Calculated properties

According to DFT (r2SCAN), Ca2PdAu (P4/mmm) has a CIE L* of 82, a CIELAB a* of 2, a b* value of 11 and a chroma C* of 11.
According to DFT (r2SCAN), Pd5GeP (P4/mmm) has an unscreened Drude plasma energy of 4.16 eV, a smallest principal Drude plasma energy ħω_p of 4.03 eV, an energy of the lowest-lying plasmon of 16.45 eV, a LSPR quality factor −ε′/ε″ (λ = 633 nm) of 0.06, a solar absorptance of an opaque sample of 41 % and a VLT (10 nm film) of 18 %.